Simulation summary

When the CCHCHCC(C)O adsorbate on Ir(111) is calculated with rev-vdW-DF2, the Bader charge on the adsorbate (net) is -0.79 e, the change in work function due to adsorption of one adsorbate per 1.03 nm² is -0.11 eV and the highest harmonic vibrational frequency of the adsorbate is 3101 cm⁻¹.

We ran PBE0-D3(BJ) on the gas-phase reaction SiH3(NHtBu) → SiH3(NH2) + Me2C=CH2 (remark: not checked against measurements) and found that its ΔH_rxn at 298 K is 69.2 kJ mol⁻¹ and its ΔS_rxn at 298 K and 1 bar is 175 J/(mol K).

We ran r2SCAN+rVV10 on a cluster of 5 Mg atoms on the bare (0001) surface of α-Al2O3 (without surface reaction) (remark: this method missed its lab check) and found that its energy of the heaped or upright form less the flat-lying form is 0.44 eV.

When monolayer GeSe (SnS type) (at +2% strain along the armchair axis with the other axis held, in a form with the polar displacement turned along the zigzag axis, on the polar form's lattice) is calculated with r²SCAN (remark: not checked against measurements), the relative energy E_rel with the polar configuration as reference is 818.68 meV per 4-atom cell.

When Al on Ge's site in cristobalite-like GeSe2 (I-42d) (in the growth that favours it most, with chemical potentials relative to the elements of -2.48 eV for Al and -0.9 eV for Ge) is calculated with r2SCAN+rVV10 with HSE06 band edges (remark: not checked against measurements), the formation energy at the VBM for charge state +1 is 0.89 eV, the formation energy at the VBM for charge state -1 is 1.24 eV and the formation energy with the Fermi level at midgap is 0.06 eV.

We ran r2SCAN on HSE06 geometries on a vacant O site paired with Ti substituting for Hf in monoclinic hafnia (charge +1, spin 1/2, on the O site with 3 Hf at a mean 2.08 Å, about C1 symmetry, nucleus: Hf with 7 O at 2.06 to 2.27 Å, 3.32 Å from the atom with the most spin) (remark: hardly checked against measurements for such a metal; the isotropic part lacks core polarization) and found that its ¹⁷⁷Hf Fermi contact hyperfine interaction is 13.6 MHz and its ¹⁷⁷Hf anisotropic hyperfine parameter b (A∥ = a + 2b) is 0.38 MHz.

We ran transition-state theory on PBEsol with r2SCAN+rVV10's prefactor on an isolated Cu adatom on Ru(0001) with 25% Ta in the top layer (remark: not checked against measurements; the added element's arrangement is assumed) and found that its per-path rate constant for hopping in the lowest-barrier direction at 25 °C is 1.7e+06 s⁻¹, its per-path rate constant for hopping in the lowest-barrier direction at 100 °C is 2.8e+07 s⁻¹, its per-path rate constant for hopping in the lowest-barrier direction at 250 °C is 6.9e+08 s⁻¹ and its per-path rate constant for hopping in the lowest-barrier direction at 400 °C is 4e+09 s⁻¹.

We ran HSE06 on Mn substituting for Si in beta-silicon nitride (charge -2, spin 5/2, about Cs symmetry, nucleus: Si with 4 N at 1.64 to 1.75 Å, 3.1 Å from the atom with the most spin) (remark: the isotropic part lacks core polarization) and found that its ²⁹Si HFC Axx (principal value of smallest magnitude) is -2.07 MHz, its ²⁹Si A-tensor principal component of second-largest magnitude is -2.20 MHz and its largest-magnitude principal value of the ²⁹Si hyperfine tensor is -3.48 MHz.

When the gas-phase dissociation Si(SH)4 → Si(SH)3 + SH is calculated with r2SCAN-D4//ωB97X-D3(BJ) (remark: not checked against measurements), the dissociation energy at 0 K is 3.50 eV.

We ran r2SCAN + Boltzmann transport with a constant mean free path on RhSn2 (I4/mcm, #140) (cell and coordinates from the r²SCAN meta-GGA) (remark: this method missed its lab check; the bands' parts of the mean Hall coefficient nearly cancel, so unequal scattering could change even its sign) and found that its apparent carrier concentration from the magnitude of the mean Hall coefficient at 295 K is 3.36 ×10²² cm⁻³ and its Hall mobility per nm of mean free path at 295 K is 1.23 cm²/(V s).

We ran HSE06 on r2SCAN+rVV10 geometries on a freestanding (100) film of orthorhombic TiO2 (brookite, space group Pbca) with a thickness of 6 cation layers (reference cell for hkl: 9.2 × 5.4 × 5.1 Å, adsorbate loading per face: 3 HF per 28 Å²) (remark: not checked against measurements; some molecules are loosely bound and turn easily; sensitive to the arrangement of H) and found that its magnitude of the vacuum potential step across the slab is 0.01 eV and its ionisation energy change ΔIE from the bare film (bulk band-edge reference, two-face average) is 0.07 eV.

We ran r2SCAN+rVV10 on a single Cu adatom on bare InAs(110) (remark: this method missed its lab check on metal adatoms; one such structure, met by chance) and found that its E_ads (free-atom reference) after it has entered or rearranged the surface is -2.721 eV.